First-principles data

crystal & system & functional & remark & result \\
\hline
gas-phase dissociative ionization e⁻ + Y(OH)(OiPr)2 → Y(OH)(OiPr) + OiPr⁺ (rearranged) + 2 e⁻ & - & B2GP-PLYP-D3(BJ)//ωB97X-D3(BJ) & not checked against measurements & thermodynamic threshold (T = 0 K) 10.44 eV \\
F at the Σ11 (113)[1-10] symmetric tilt grain boundary in fcc Al & substituting for Al, 7.56 solute atoms per nm² & PBEsol + Landauer transport & the same calculation in r2SCAN missed its lab check on pure metals' clean boundaries; the solute changed the boundary's structure; may not be converged & additional specific resistance due to the solute 0.565 fΩ m²; area-specific resistance 0.855 fΩ m²; ⟨R⟩, average electron reflection probability 56.4 %; Landauer conductance divided by cross-sectional area 0.6599 ×10¹⁵ S/m² \\